DFT results

compound, space group, theory, result
LaPt4Rh, Cmmm, DFT (r2SCAN), shear elastic modulus 80.2 GPa; E 211 GPa; Poisson's ratio σ 0.32; density ρ 15.4 g/cm^3; incompressibility K 193 GPa; A^U 0.16
Ba2CuSb2, C2/m, r2SCAN+rVV10, bulk modulus K 42 GPa
Zr3Pt2In3, P-62m, DFT (r2SCAN), interband ε_2 at 3 eV 14; interband ε_2 at 5 eV 10
Ir3K4RhS8, R-3m, hybrid DFT (HSE06), calculated SOC-corrected band gap 1.94 eV